TASK run on O vacancy with 2 N in place of 2 O beside it near the interface of amorphous Al2O3 on bixbyite In2O3(001), 0.0 Å from interface 1, on the bixbyite In₂O₃ side (remark: one site in one model; a metastable level in HSE06; involves a charge at which two N have bonded as N2 or its anion; the defect moves or rebonds away from this site; includes a wider rearrangement of the stack; the same calculation in HSE06 missed its lab check) finished: charge-transition level (+2/+1) above the valence band edge of bixbyite In₂O₃ = 2.25 eV